We ran r2SCAN on the (0001) surface of Rh2Pd3 in R-3m (11.1 Å film) and found that its mean density of states in a window of roughly ±0.2 eV centred on E_F is 2.286 states/eV per atom.
We ran PBEsol on rhombohedral BaTiH4(11-20) surface in R-3m, No. 166 (8.6 Å thick) and found that its surface formation energy is 0.0 J/m².